Computed values

r2SCAN ΔSCF on r2SCAN+rVV10 geometries run on SiO2(101) (α-cristobalite, single SiOH: 4.9 nm⁻²), surface O atom (bonded to H and Si, and to Hf of the adsorbate; level with the adsorbate-free surface's top heavy atom) beside the adsorbed product of the step O-Hf(NEtMe)3* + H2O → O-Hf(NEtMe)2(OH)* + HNEtMe (earlier: Hf(NEtMe)4 binds at O-H and loses NEtMe as HNEtMe), coverage 0.61 per nm² (remark: its lab check passed, but had no case like this; the product may have lower forms) finished: O 1s BE (vs. E_vac of the adsorbate-free surface, one-point calibration to experiment) = 538.95 eV, O 1s CLS relative to the substrate component = 0.98 eV, O 1s CLS in the initial-state approximation, relative to the substrate peak = 0.81 eV, ΔBE_final(O 1s) vs. substrate peak = 0.17 eV
PBEsol (partly with r2SCAN force constants) + T-matrix and Boltzmann transport run on zinc-blende InAs in F-43m, Cl on As's site, charge +2, no free-carrier scattering (remark: the same calculation in r2SCAN missed its lab check on dopants that give free carriers; the defect's scattering is probably a little low; the host's gap nearly or wholly closes in this functional) finished: defect concentration giving ΔκL/κL,0 = −10% at 300 K = 5.6e+18 cm^-3, defect concentration giving ΔκL/κL,0 = −50% at 300 K = 1e+20 cm^-3
r2SCAN run on H at an interstitial site in amorphous In-Ga-Zn oxide (In:Ga:Zn = 3:1:1 at. ratio), charge -1, as a hydroxyl whose O is bonded to Zn at 2.01 Å, Zn at 2.13 Å, In at 2.28 Å, with the next O 1.44 Å from H (remark: a learned potential made the glass; this method's wavenumbers just missed their lab check) finished: harmonic vibrational frequency of the O-H stretch = 2449 cm⁻¹, R_O-H = 1.031 Å, QB(H) = 0.62 e
rev-vdW-DF2 run on an adlayer of EtCp on Ir(111), 1.61 nm² cell (remark: not checked against measurements; a forced packing, past saturation) finished: mean energy of formation per adsorbate from CH4(g) and H2(g) at 4.3 per nm² = 6.39 eV
LDA run on polar orthorhombic (Pca21) Hf0.5Zr0.5O2 with Ba on 3.12% of the cation sites and compensating vacancies on 1.56% of the O sites, (001) film at +3% biaxial strain, one quasi-random Zr16Hf15BaO63 cell, single domain, axis 1 the long one and 3 along the polarization as counted from fluorite (remark: not checked against measurements) finished: clamped-film piezoelectric coefficient d33,f along the film normal = -7.88 pm/V
r2SCAN run on Co atom at the [1-100]-axis symmetric tilt grain boundary on the (11-24) plane of hcp Ru, substituting for Ru 2.6 Å from the boundary plane, one solute atom per 0.65 nm² (remark: this method missed its lab check) finished: E_seg relative to a substitutional site in bulk Ru (negative if bound) = -0.05 eV
LC-ωPBE-D3(BJ)/SMD//B3LYP-D4 run on wet-etch step in which H3PO4 in water breaks the In-O bond of the In2O3 cluster model In(OH)F(H2O)-OIn(OH)2(H2O), 3 further explicit waters, etchant at 1 mol/L, a path on which the metal first binds the new group (remark: this method missed its lab check; includes the metal's uptake of water; the metal may hold too few waters; forms with a further bridge, which can be much lower, were left out) finished: complexation free energy at 25 °C (reactant complex minus separated reactants) = -82.0 kJ mol⁻¹, Gibbs energy of activation Δ‡G for TS1 measured from the isolated reactants (formation of the In-O bond, 25 °C) = -68.8 kJ mol⁻¹, ΔG(separated reactants → intermediate) at 25 °C, with the bond still intact and a new ligand other than water on the metal = -110.9 kJ mol⁻¹, ΔG(isolated reactants → transition state 2) for cleavage of the In–O bond at 25 °C = -67.3 kJ mol⁻¹, ΔGPC relative to isolated reactants (T = 25 °C) = -79.4 kJ mol⁻¹
PBE0-D3(BJ) run on gaseous MoCl5, 10 Pa in 100 Pa of N2 (remark: not checked against measurements; a ground state's spin is unsure) finished: equilibrium monomer fraction at 100 °C (log10, fraction of formula units) = 0.0, equilibrium monomer fraction at 200 °C (log10, fraction of formula units) = 0.0, equilibrium monomer fraction at 300 °C (log10, fraction of formula units) = 0.0, equilibrium monomer fraction at 400 °C (log10, fraction of formula units) = 0.0
r2SCAN run on polar orthorhombic (Pca21) ZrO2 with Mn on 3.12% of the cation sites and compensating vacancies on 1.56% of the O sites, stress-free, one quasi-random Zr31MnO63 cell, uniform polarization reversal with oxygen crossing the cation planes, through Pbcm (remark: not checked against measurements) finished: polarization switching barrier = 137.3 meV per formula unit, ΔE between final and initial polarization states, E_final − E_initial, with dopants kept on their original sites = 0.0 meV per formula unit, ½ΔP on switching, c-axis component = 66.6 μC/cm²
ωB97X-D3(BJ) run on gaseous FeCpEt(CO)⁺, doublet, cation of: carbonyl(cyclopentadienyl)(ethyl)iron finished: ethyl group Hirshfeld spin population = -0.05, Hirshfeld fragment spin population ρ_spin of the carbonyl ligand = 0.01
transition-state theory with Eckart tunneling on CCSD(T)//ωB97X-D3(BJ) run on vapor-phase ligand metathesis of BCl3 with SiH4 giving BHCl2 and SiH3Cl (remark: not checked against measurements) finished: common logarithm of the high-pressure limiting rate coefficient in cm³ molecule⁻¹ s⁻¹ at 100 °C = -28.0, common logarithm of the high-pressure limiting rate coefficient in cm³ molecule⁻¹ s⁻¹ at 200 °C = -24.8, common logarithm of the high-pressure limiting rate coefficient in cm³ molecule⁻¹ s⁻¹ at 300 °C = -22.7, common logarithm of the high-pressure limiting rate coefficient in cm³ molecule⁻¹ s⁻¹ at 400 °C = -21.1
TASK on r2SCAN geometries run on P-substituted SiGe (F-43m, Ge-site dopant fraction 6.25%, dopant concentration 1.5×10²¹ cm⁻³), ordered alloy, periodic array of neutral dopants, at the undoped r2SCAN lattice, no spin-orbit coupling (remark: not checked against measurements) finished: conduction valley offset ΔEL from the band edge (undoped host) = 0.541 eV, L-valley energy relative to the conduction band edge (doped minus undoped) = -0.010 eV
LC-ωPBE-D3(BJ)/SMD//B3LYP-D4 run on aqueous cleavage of the Si-O bond of Si(CH3)3-OSi(OH)3 (a cluster model of a silylated oxide or low-k film) by HF with H3O⁺, 3 further explicit waters, etchant at 1 mol/L, its parts already together, direct path with no adduct (remark: this method missed its lab check) finished: complexation free energy at 25 °C (reactant complex minus separated reactants) = 24.3 kJ mol⁻¹, free-energy barrier from the separated reactants at 25 °C for forming Si–F and breaking Si–O with 3 H transfers = 97.5 kJ mol⁻¹, ΔGPC relative to isolated reactants (T = 25 °C) = 17.6 kJ mol⁻¹
B2GP-PLYP-D3(BJ)//ωB97X-D3(BJ) run on gas-phase dissociation Ta(O)H(OiPr)2 → TaO(OiPr)2 + H (remark: not checked against measurements) finished: BDE(0 K) = 3.45 eV
ωB97X-D3(BJ) run on the transition state of the gas-phase silylation YCl3 + Si2H6 → Y(SiH3)Cl2 + SiH3Cl, singlet path finished: length of the developing silicon–chlorine bond = 2.22 Å, Mayer bond order (MBO) of the Si–Cl bond being formed = 0.77
ωB97M-V/SMD//B3LYP-D4 run on fourth transition state in the aqueous cleavage of the Sn-O bond of Sn(OH)3-OSi(OH)3 (a cluster model of a silicate of Sn) by HF2⁻, 3 further explicit waters, etchant at 1 mol/L, a path on which the metal first binds the new group; at this point: Sn-O breaks finished: Wiberg bond index of the Sn–O bond to the leaving group = 0.04, intrinsic atomic orbital partial charge on the central tin atom = 2.04 e, IAO charge q(O) of the leaving atom = -0.91 e
ωB97X-D3(BJ) run on gaseous Si(NSi2H6)⁺, singlet, cation of: (disilylamido)silicon finished: central-atom Hirshfeld charge q(Si) = 0.71 e, Hirshfeld charge on the disilylamido ligand = 0.29 e
r2SCAN+rVV10 run on amorphous SiOₓ with x = 1.5 (modelled as Si44O66), reaction Si-Si + NH3 → Si-NH2 + H-Si of one molecule with one Si-Si bond, at one 2.42 Å bond picked for a low transition state, with the attacked Si bonded to 2 O and 2 Si, and the leaving Si to 2 O and 2 Si at angles of 101°, 105° and 125° to the bond, with the molecule beside it, before it reacts (remark: the glass is a bond-switching model; other bonds change too) finished: attacked silicon to leaving silicon distance = 2.44 Å, Si–N distance (attacked atom to the molecule's N) = 3.04 Å, separation between the incoming molecule's N and the transferred H = 1.02 Å, distance between the leaving-group silicon and the transferring hydrogen = 2.61 Å
HSE06 run on Ta6Ga5 in P63/mmc, r2SCAN structure finished: ballistic conductance per unit area across the (0001) plane = 0.370 ×10¹⁵ S/m², ballistic conductance per unit area across the (10-10) plane = 0.322 ×10¹⁵ S/m², ballistic conductance per unit area across the (11-20) plane = 0.322 ×10¹⁵ S/m², ballistic conductance per unit area across the (10-11) plane = 0.364 ×10¹⁵ S/m²
scalar-relativistic PBE0 run on free pair of neutral hydrogen and ruthenium atoms, lowest electronic state found, relative to the separate atoms (remark: not checked against measurements) finished: pair interaction energy at an interatomic distance of 0.05 Å = 8339.5 eV, pair interaction energy at an interatomic distance of 0.07 Å = 5215.9 eV, pair interaction energy at an interatomic distance of 0.1 Å = 3046.5 eV, pair interaction energy at an interatomic distance of 0.125 Å = 2109.4 eV, pair interaction energy at an interatomic distance of 0.15 Å = 1530.0 eV, pair interaction energy at an interatomic distance of 0.2 Å = 894.9 eV
PBEsol run on Co in P63/mmc, (10-10) surface, 17.0 Å slab, relaxed in the 1×1 cell, cut between atomic planes 1.42 Å apart, for the outermost Co atom finished: vertical shift from the bulk lattice site (positive towards the vacuum) = -0.08 Å, in-plane shift Δr∥ from the bulk lattice site = 0.00 Å, q_Bader = 0.00 e, shortest Co-Co interatomic distance = 2.39 Å, magnetic moment on the atom = 1.80 μ_B
r2SCAN+rVV10 run on ferroelectric o-phase (Pca21) Hf0.5Zr0.5O2 (001) layer between two grounded Ti-terminated TiN (111) contacts, 8 cation planes thick, ordered alloy, rock-salt TiN strained to fit the film, abrupt single-domain model, polarization counted from cubic fluorite, with 1/6 O added for each outermost cation at its top interface, polarized toward the top interface (remark: not checked against measurements; sensitive to spin) finished: E⊥ in the film (normal to the film plane, negative if opposing P) = -0.2 MV/cm
RPBE + Boltzmann transport run on ScRh3 in Pm-3m (remark: the same calculation in r2SCAN missed its lab check) finished: electron-phonon resistivity ρe-ph at T = 295 K = 16.2 μΩ cm, electron-phonon resistivity ρe-ph at T = 373 K = 20.6 μΩ cm, electron-phonon resistivity ρe-ph at T = 673 K = 37.1 μΩ cm
binary-encounter-Bethe (BEB) theory on Hartree-Fock orbitals with an ωB97M-V threshold run on gaseous TeMe(SMe), name: (methanethiolato)(methyl)tellurium (remark: not checked against measurements) finished: maximum total ionisation cross section by electron impact = 14.9 Å², incident electron energy at maximum ionization cross section = 61 eV
r2SCAN+rVV10//rev-vdW-DF2 run on CH2OH* dissociation to HCHO* and H* on the Mo/N termination of β-Mo2N(001) (remark: the same calculation in rev-vdW-DF2 missed its lab check; the program warned about an electronic state) finished: activation barrier relative to the adsorbed reactant = 0.69 eV
ωB97X-D3(BJ) run on gaseous PdCpF⁺, doublet, cation of: (cyclopentadienyl)fluoropalladium finished: shortest central atom–ligand distance d(Pd–C) = 2.134 Å, longest center-to-ligand Pd–C distance = 2.266 Å, interatomic distance d(Pd-F) = 1.871 Å, Cp–Pd–F bond angle = 141 °
PBE0-D3(BJ)//ωB97X-D3(BJ) run on gas-phase dissociation SiH3Ph → SiH3 + Ph (remark: not checked against measurements) finished: BDE(0 K) = 3.99 eV
r2SCAN + transition-state theory run on O vacancy in amorphous In–Ga–Zn–O with a cation ratio In:Ga:Zn of 2:3:1, 174-atom sample no. 8 (remark: a learned potential made the glass; not checked against measurements; corrected for the glass's own relaxation) finished: log D (base 10, D in cm²/s) for the +2 charge state at 100 °C = -17.7, log D (base 10, D in cm²/s) for the +2 charge state at 200 °C = -14.4, log D (base 10, D in cm²/s) for the +2 charge state at 300 °C = -12.3, log D (base 10, D in cm²/s) for the +2 charge state at 400 °C = -10.8
rev-vdW-DF2 run on Al(N(CH3)2)2F* → Al(N(CH3)2)F* + N(CH3)2* on the Al-terminated Al3Ta(110) surface finished: transition-state Al–N bond length for the bond being broken = 2.76 Å, absolute value of the transition-state imaginary frequency, frozen slab = 184 cm⁻¹, net Bader charge of the adsorbate at the transition state = -1.16 e, ZPE correction to Ea,fwd = -0.02 eV
a collision-limit estimate on ωB97M-V//PBE0-D3(BJ) run on gas-phase reaction GeCl3(Me-amd) → GeCl2(Me-amd) + Cl, Me-amd: N,N'-dimethylacetamidinato (remark: not checked against measurements) finished: log10 of an upper bound on the high-pressure rate constant in s⁻¹ at 200 °C = -22.6, log10 of an upper bound on the high-pressure rate constant in s⁻¹ at 300 °C = -15.6, log10 of an upper bound on the high-pressure rate constant in s⁻¹ at 400 °C = -10.7
r2SCAN ΔSCF on r2SCAN+rVV10 geometries run on hydroxylated m-HfO2(-111) slab with 2.3 singly coordinated and 2.3 bridge-bonded OH groups per nm² of surface, O atom (bonded to Mo) of intact adsorbed MoOCl4, coverage 0.76 per nm² (remark: its lab check passed, but had no case like this; partly dissociated, with a bond stretched by over 18%; a bond of the surface opens; less sure, as electrons probably drifted into a level that the hole pulls down) finished: O 1s BE (vs. E_vac of the adsorbate-free surface, one-point calibration to experiment) = 536.74 eV, O 1s CLS relative to the substrate component = 1.53 eV, ΔBE_final(O 1s) vs. substrate peak = -0.65 eV
PBEsol on r2SCAN geometries run on interstitial Mg in amorphous TiO2, charge +2, mean over cells (remark: not checked against measurements; a learned potential made the glass) finished: diffusion barrier for 10 Å of travel starting at the global-minimum site = 2.16 eV